First-principles data

r2SCAN meta-GGA predicts that the Eu₃GaO (100) surface (P4/mbm, tetragonal) has a surface energy γ of 0.65 J/m2. HSE06 hybrid DFT gives UZnAsN (R-3m) a calculated electronic band gap of 0.29 eV.